otherwise bare Ge(001)-(2×1), reaction F* + H* → HF(g) (recombinative desorption) at facing atoms of two dimer rows (Ge-F and Ge-H), lateral cell area of 2.56 nm² by r2SCAN+rVV10 → R(F-H) in the transition-state geometry, new bond 1.30 Å, TS bond length of the Ge–H bond that is cleaved 1.80 Å, TS bond length of the Ge–F bond that is cleaved 2.09 Å, lower bound on the magnitude of the imaginary frequency at the transition state 1155 cm⁻¹